Computed values

HISS gives near-interface N_O with added F in a-SiO2/a-InGaZnO4 (model 2) (distance from interface 1 into the amorphous InGaZnO4: 6.4 Å) (remark: one site in one model; includes a wider rearrangement of the stack; an unsure charge correction; its depth differs with its charge; the same calculation in HSE06 missed its lab check) a +3/-2 trap level above the valence band edge of amorphous InGaZnO4 of 2.11 eV.
r²SCAN gives O vacancy in the vicinity of the a-InGaZnO4/a-HfO2 interface (interface 1, depth 2.4 Å into a-InGaZnO4, CN(Ga) = 1, CN(In) = 2, CN(Zn) = 1) (remark: one site in one model; one charge is only metastable; the glass itself may hold the carrier; includes a wider rearrangement of the stack; not converged with the cell's size; a lower structure may be missing; the same calculation in HSE06 missed its lab check) a +2/0 trap level above the valence band edge of amorphous InGaZnO4 of 2.04 eV.
HISS gives an O vacancy near the interface of amorphous Al2O3 on amorphous InGaZnO4 (2.0 Å into the amorphous Al2O3 from interface 1) (remark: one site in one model; one charge is only metastable; a lower structure may be missing; the same calculation in HSE06 missed its lab check) a +2/+1 trap level above the valence band edge of amorphous InGaZnO4 of 4.22 eV and a +2/0 trap level above the valence band edge of amorphous InGaZnO4 of 3.57 eV.